Computed values

| crystal | functional | defect formation energy E_form, taking the atom in crystalline silicon as the reference [eV] | diffusion barrier [eV] |
|---|---|---|---|
| Si hopping along Si¹⁺-Si³⁺-O at a Si(001)/SiO2 interface, model A (entry 6: Si-Si 2.38 Å, Si-O-Si 134°) | PET-MAD (a learned potential) | 2.97 | 1.24 |